Simulation summary

At the optB86b-vdW level, MnCd₂ICl₅ [Cm] (remark: doubtful: it includes the strain energy of another functional's geometry) shows a mixing energy relative to Cd₂MnI₆ and Cd₂MnCl₆ in the P3̄1m structure of 10.00 meV per atom.